Computed values

With r2SCAN+SOC, we obtain for the (001) surface plane of Sc3Se2S in Immm (5.7 Å film) a calculated band gap of 0.00 eV.
Calculations on neutral V(Y) (next to 2 Sn and 4 Te) in Y5SnTe4 in I4/m (30-atom cell, from the pure elements) with r2SCAN+SOC (remark: doubtful: it includes the strain energy of another functional's geometry) yield a formation energy of 1.63 eV.
Calculations on a (10-11) film of RuRh (about 9 Å thick ({20-21} on the underlying hexagonal axes)) with GGA-PBEsol yield a lattice constant a of 2.694 Å, a lattice constant b of 17.73 Å, a mean distance to the nearest neighbour of 2.552 Å and a height between the outermost atoms of 8.572 Å.
With HSEsol, we obtain for a neutral Ag vacancy in CaAg2Cu9 in C2/m (36-atom cell) a density of states within about 0.4 eV of the Fermi level of 0.265 states/eV per atom.
Calculations on Sr2WO4 in Fmmm with GGA-PBEsol yield a density of states within about 0.4 eV of the Fermi level of 0.344 states/eV per atom.
Calculations on the (110) surface plane of Sn2OFBr in Cmme (10.3 Å film) with HSE06 hybrid DFT yield an electron affinity of 2.84 eV.
With HSE06 hybrid DFT, we obtain for the (001) surface plane of HfZr2Rh3 in Immm (14.9 Å film) a density of states within about 0.2 eV of the Fermi level of 0.352 states/eV per atom.
Calculations on the (11-20) surface plane of BeCdZnTe3 in P3m1 (8.5 Å film) with WC (remark: doubtful: it includes the strain energy of another functional's geometry) yield a surface energy of 0.26 J/m2.
Calculations on In(Zn) (8-fold site) in BaMg6Zn4 in P-6m2 (1 in 12) with HISS yield a density of states within about 0.4 eV of the Fermi level of 0.327 states/eV per atom.
Calculations on the (110) surface plane of ScHfCuGa in F-43m (4.6 Å film) with vdW-DF (remark: doubtful: it includes the strain energy of another functional's geometry) yield a surface energy of 1.42 J/m2.
With r2SCAN meta-GGA, we obtain for CuI3 in P-1 a lattice constant a of 6.548 Å, a lattice constant b of 7.053 Å and a lattice constant c of 7.090 Å.
With HSE06 hybrid DFT, we obtain for Mn(Nb) in NbW3Mo2C3 in P3m1 (1 in 4) a substitution energy of 3.71 eV.
Calculations on ZrCoZn4 in Pmma with r2SCAN meta-GGA yield a density of states within about 0.4 eV of the Fermi level of 0.466 states/eV per atom.
With PET-OMat-S (machine-learned potential), we obtain for neutral C(i) in LaAl2C2 in P-3m1 (30-atom cell, from the pure elements) a formation energy of 2.29 eV.
Calculations on Ti2BrI5 in Amm2 with r2SCAN+D3(BJ) yield a lattice constant b of 12.36 Å and a lattice constant c of 6.994 Å.
Calculations on a neutral N interstitial in Hf2ZrNbN4 in I-4m2 (32-atom cell) with r2SCAN+SOC yield a density of states within about 0.4 eV of the Fermi level of 0.322 states/eV per atom.